DFT results

HSEsol gives the (11$\bar{2}$0) Ru$_{2}$Co surface [P$\bar{6}$m2, no. 187] (t$_{film}$ = 6.6 Å) a work function Φ of 4.4 eV.
EAM (force field) predicts that FeCo3Ni3 [P63/m] has a polycrystalline shear modulus in the Voigt-Reuss-Hill approximation of 63.77 GPa, a Hill Young's modulus E$_{H}$ of 169.6 GPa, a C11 of 266.0 GPa, a C12 of 150.3 GPa, a C13 of 91.38 GPa and a C33 of 294.7 GPa.
r²SCAN+D3(BJ) gives $\mathrm{Al_{Ga}}$ (12-fold site) in UIrGa$_{5}$ [P4/mmm, no. 123] (1 of 20 replaced) a calculated HOMO-LUMO gap of 0.000 eV.
DD-r²SCANH predicts that $\mathrm{Ti_{In}}$ in weberite-type MgAg$_{2}$InF$_{7}$ (1 of 4 replaced) (remark: doubtful) has a calculated largest spacing between adjacent energy levels near the Fermi level of 3.739 eV and a calculated HOMO-LUMO gap of 3.739 eV.
PET-OMAD-S (machine-learned potential) predicts that $\mathrm{Ti_{Hf}}$ in Hf$_{2}$Ga$_{2}$Al [P4/mbm, no. 127] (1 of 16 replaced) has a substitution energy E$_{sub}$ of 0.2 eV.
PBEsol gives $\mathrm{Zn_{In}}$ (site 1 of 3) in Ag$_{2}$In [P$\bar{6}$m2, no. 187] (1 of 16 replaced) (remark: doubtful) an electronic DOS in a window of about ±0.4 eV centered on the Fermi energy of 0.250 states/eV per atom.
r2SCAN predicts that Pd4CuSn [C2/m] has a minimum interatomic distance of 2.700 Å.
r2SCAN predicts that $\mathrm{V_{Ga}}^{0}$ (4-fold site) in YZn$_{2}$Ga$_{2}$ [P4/nmm, no. 129] (supercell of 30 atoms) has an average outward movement of the atoms coordinating the defect site of -0.254 Å and a largest displacement of a host atom of 0.254 Å.
GAM gives the (110) surface of Ir5Rh [Amm2] (4.6 Å film) a calculated bandgap of 0.0 eV.
r²SCAN+D3(BJ)+SOC predicts that Zr$_{8}$Pt$_{2}$In$_{3}$Ga$_{3}$ [I4/mmm, no. 139] (remark: doubtful: it includes the strain energy of another functional's geometry) has a mixing enthalpy with respect to P4/mmm Zr$_{4}$PtIn$_{3}$ and P4/mmm Zr$_{4}$PtGa$_{3}$ of 25.84 meV atom⁻¹.
r2SCAN gives As substituting for Si in SrIrSi [P213] (1 in 8) a cell parameter a of 6.487 Å, an average distance from the impurity site to the 3 nearest atoms of 2.412 Å and a change in cell volume per atom of 0.303 %.
HSE06 predicts that K4AuCuAsP [Cm] has a cell volume per atom of 28 Å^3/atom.